Compound  Space group  System  Theory  Remark  Result  experiment
HfNb2VC4 (100) surface  I4/mmm, no. 139  t_film = 11.1 Å  r2SCAN+SOC  doubtful: it includes the strain energy of another functional's geometry  specific surface energy 1.54 J m-2  -
MgHN (110) surface  Ama2, no. 40  t_film = 3.5 Å  PET-OMat-S+D3(BJ) (machine-learned potential)  -  specific surface energy 1.19 J m-2  -
Au4Ag5InSn2  P3m1  Ga substituting for Sn (site 1 of 2), 1 in 8  r2SCAN-L  doubtful: it includes the strain energy of another functional's geometry  substitution energy E_sub -0.44 eV  -
Fe5B2Si  I4/mcm, no. 140  Mg-on-Si substitution, 1/4 substitution  r2SCAN  -  substitution energy E_sub 2.81 eV  -
Ta2AgF12  P-1, no. 2  freestanding sheet, 2 ML  LDA  -  density of states within about 0.2 eV of the Fermi energy 0.381 states/eV per atom  -
In2Po5  C2/m, no. 12  -  LDA  -  average volume per atom 35.6 A^3/atom  -
SrInN (100) surface  P4/nmm, no. 129  t_film = 9.6 Å  r2SCAN  -  specific surface energy 0.90 J m-2  -
HfZrS4  C2/c  neutral Zr vacancy, 36-atom cell  DSH  doubtful: the moment doesn't fit the electron count, so bands are partly filled on this k-mesh  calculated largest spacing between adjacent energy levels near the Fermi level 1.123 eV; calculated electronic gap between occupied and empty levels 0.000 eV; M_tot per cell 0.750 Bohr magnetons; highest spin moment of any atom 0.359 Bohr magnetons  -
Co3Al3Si  R-3m, no. 166  Ga-on-Si substitution, 1/4 substitution  HSEsol  doubtful  M_tot per cell 6.179 Bohr magnetons  -
Ir4As4Te3Se  R3, no. 146  -  vdW-DF-cx  doubtful: it includes the strain energy of another functional's geometry  formation energy -0.42 eV atom⁻¹  -
bismuth trifluoride (100) surface  Pnma, no. 62  t_film = 16.3 Å  r2SCAN  -  valence band maximum below the vacuum level 7.53 eV  -
scandium monogermanide (001) surface  Pnma, no. 62  t_film = 10.8 Å  MVS  -  density of states within about 0.2 eV of the Fermi energy 0.617 states/eV per atom  -
gallium monoxide (010) surface  Immm, no. 71  t_film = 7.9 Å  SCAN+rVV10  doubtful: it includes the strain energy of another functional's geometry  specific surface energy 0.74 J m-2  -
silver indium selenide  P3m1, no. 156  Cl-on-Se substitution (next to 3 Ag and 1 In), 1/18 substitution  r2SCAN  -  density of states within about 0.4 eV of the Fermi energy 0.141 states/eV per atom  -
zircon-type yttrium orthovanadate  -  Nb-on-Y substitution, 1/6 substitution  M06  -  calculated largest spacing between adjacent energy levels near the Fermi level 3.581 eV; calculated electronic gap between occupied and empty levels 1.216 eV  undoped YVO4 (I41/amd): band gap = 3.8 eV
ErPd2Si2 (100) surface  I4/mmm, no. 139  t_film = 8.2 Å  PBEsol  -  avg. NN distance rNN 2.502 Å; slab thickness between the outermost nuclei 6.389 Å; shortest interatomic distance 2.339 Å  -
Cd3Zn2S3Te2  I-4m2  -  N12  doubtful  orientationally averaged electronic relative permittivity εr,∞ 7.185; directionally averaged long-wavelength refractive index 2.680  -
CoPTe (010) surface  Pca2_1, no. 29  t_film = 5.8 Å  PBEsol  -  specific surface energy 0.77 J m-2  -
Zr2V3Cr  R-3m  Ti substituting for V, 1 in 12  PBEsol  -  substitution energy E_sub 0.23 eV  -
ringwoodite (magnesium orthosilicate)  -  -  GW (G0W0 from HSE06)  -  calculated largest spacing between adjacent energy levels near the Fermi level 8.470 eV; calculated electronic gap between occupied and empty levels 8.470 eV  Mg2SiO4 (forsterite, Pnma): band gap = 7.8 eV
YbCeSe3 (100) surface  Cmcm, no. 63  t_film = 8.0 Å  BEEF-vdW  doubtful: it includes the strain energy of another functional's geometry  specific surface energy 0.70 J m-2  -
TiSi4TaC6  P3m1  neutral Ti vacancy, 48-atom cell  r2SCAN+SOC  -  density of states within about 0.4 eV of the Fermi energy 0.214 states/eV per atom  -
CoCuSn4  P4/mmm  Fe substituting for Cu, 1 in 4  r2SCAN+rVV10  -  density of states within about 0.4 eV of the Fermi energy 0.446 states/eV per atom  -
Nb5V (110) surface  C2/m, no. 12  t_film = 9.2 Å  r2SCAN  -  workfunction 3.58 eV  -